DFT results

Compound & Space group & System & Functional & ΔH_sol(Zr on Co site) [eV] & Co-site substitutional solution enthalpy of Zr at solute saturation [eV] & Zr_Co defect relaxation volume ΔV_rel [Å3] \\
\hline
Co & P4132 & dilute Zr solute & r²SCAN & -0.29 & 0.66 & 11.5 \\